{"formula": "Ru6CrV4Te", "sg": "#139", "xc": "r²SCAN", "remark": "the magnetic order is undecided", "net magnetic moment μ [μB/atom]": 0.0}
{"formula": "CsLa4As2Te3", "sg": "R-3m", "xc": "r²SCAN", "net magnetic moment μ [μB/atom]": 0.0}